Simulation summary

LDA predicts that h-O$_{3}$W in #191 has a heat of formation of -2.51 eV/atom. Experiment gives O3W (monoclinic, P21/c) a formation enthalpy of -842.7 kJ/mol, or -2.184 eV/atom (298 K).